Calculated properties

Ge(GeH3)(SiH3)2-H + HO2⁻ reaction (Ge-H oxidation in water, cluster model of SiGe), extra explicit H2O: 3, etchant: 1 mol/L, mechanism: one-step oxidation; ωB97M-V/SMD//B3LYP-D4 (remark: this method missed its lab check; probably too high, as this functional overestimates saddles with a long O-O bond); electronic energy of the transition state relative to the separated reactants (Ge-O forms, H-O forms, Ge-H breaks and O-O breaks): 84.2 kJ/mol